Calculated properties

alpha-silver gallium oxide [R-3m] was studied in WC (remark: doubtful), where its harmonic mean of the directional hole effective masses equals 0.687 mₑ.
Within revTPSS, polar orthorhombic zirconium dioxide is found to have a harmonic mean of the directional hole effective masses of 1.927 mₑ.
C4H6O2 [P21/c] (at 6 GPa) was studied in rMS-RPBEl, where its harmonic mean of the directional hole effective masses equals 3.156 mₑ.
Within LDA, orthorhombic titanium dichloride [Fmm2] (biaxially strained by +1% in the (010) plane) is found to have a harmonic mean of the directional hole effective masses of 1.200 mₑ, a strain energy of 1.808 meV per atom and a half-trace of the in-plane stress tensor (compression negative) of 1.845 GPa.
alpha′-gallium sesquisulfide [Cc] (+3.38% shear, axes [001] and [010]) was studied in GLLB-SC, where its harmonic mean of the directional hole effective masses equals 0.907 mₑ.
monoclinic C10H10O2S2 [C2/c] (biaxially strained by +0.75% in the (010) plane) was studied in r2SCAN+rVV10 (remark: doubtful), where its harmonic mean of the directional hole effective masses equals 3.353 mₑ.
triclinic C11H20N2S3 [P1] was studied in r2SCAN+D3(BJ) (remark: doubtful), where its harmonic mean of the directional hole effective masses equals 5.952 mₑ.
Within r2SCAN, hexagonal strontia [P6_3/mmc] (biaxially strained by +2% in the (11-20) plane) is found to have a harmonic mean of the directional hole effective masses of 0.852 mₑ, a median of the optical transition energies of 8.775 eV, a strain energy of 7.779 meV per atom and a half-trace of the in-plane stress tensor (compression negative) of 3.777 GPa.
Within TPSS, cubic NaBaPbNbO6 [F-43m] (remark: doubtful) is found to have a harmonic mean of the directional hole effective masses of 1.516 mₑ.
trigonal RbCrS2O8 [P-3] (+2.4% shear, axes [0001] and [1-100]) was studied in r2SCAN (remark: doubtful), where its harmonic mean of the directional hole effective masses equals 6.934 mₑ.
Within N12, trigonal Zn3Se2Te [P31m] is found to have a harmonic mean of the directional hole effective masses of 0.262 mₑ.
Within r2SCAN+D3(BJ), orthorhombic C2Cl4N3P [Cmcm] (under an applied pressure of 2 GPa) is found to have a harmonic mean of the directional hole effective masses of 1.527 mₑ.
cubic KBaP [F-43m] was studied in PBEsol (remark: doubtful), where its harmonic mean of the directional hole effective masses equals 1.206 mₑ.
Within N12, trigonal Cd3Zn3S2Se4 [P3m1] is found to have a harmonic mean of the directional hole effective masses of 0.320 mₑ.
Within r2SCAN, BaAl2HfO6 [R32] is found to have a harmonic mean of the directional hole effective masses of 1.064 mₑ.
cubic K3VTe4 [I-43m] was studied in PBEsol, where its harmonic mean of the directional hole effective masses equals 0.525 mₑ, its elastic constant C11 equals 28.61 GPa, its elastic constant C12 equals 6.76 GPa and its elastic constant C44 equals -2.17 GPa.
Within HSE06, tetragonal NaAgZn2F6 [P4/mmm] (remark: doubtful) is found to have a harmonic mean of the directional hole effective masses of 1.150 mₑ.
Within r2SCAN, monoclinic potassium pentaselenide [C2/m] (under an applied pressure of 2 GPa) is found to have a harmonic mean of the directional hole effective masses of 0.390 mₑ.
orthorhombic Hf2SnGeO8 [Cmmm] was studied in LDA, where its harmonic mean of the directional hole effective masses equals 1.715 mₑ.
CsKI2O6 [Pm] (-0.75% biaxial strain in the (001) plane) was studied in vdW-DF-cx, where its harmonic mean of the directional hole effective masses equals 0.903 mₑ.
Within SG4, orthorhombic GeSi5 [C222] (remark: doubtful: the gap is so narrow that the bands may be inverted) is found to have a harmonic mean of the directional hole effective masses of 0.204 mₑ.
rhombohedral ScLuO3 [R-3c] was studied in SCAN, where its harmonic mean of the directional hole effective masses equals 0.845 mₑ.
Within rev-vdW-DF2, triclinic C2H8ClNOGe [P-1] (under an applied pressure of 1.5 GPa) is found to have a harmonic mean of the directional hole effective masses of 3.118 mₑ.
Within PBEsol, monoclinic Pb3ZnSe3Te [Pm] is found to have a harmonic mean of the directional hole effective masses of 0.425 mₑ.